Cr3RuAl4 (No. 123) by r2SCAN+rVV10 => cell volume per atom 13.9 Å³/atom
Ca2LaAgSe4 (No. 65) by DFT-r2SCAN => heat of formation -1.87 eV per atom
GeAsS3 (No. 12), keeping the SiAsS3 lattice by DFT-HSE06 => theoretical energy band gap 2.08 eV
C5H5BrNO4Re (No. 2), at 3 GPa by HSE06+D3(BJ) => theoretical energy band gap 3.93 eV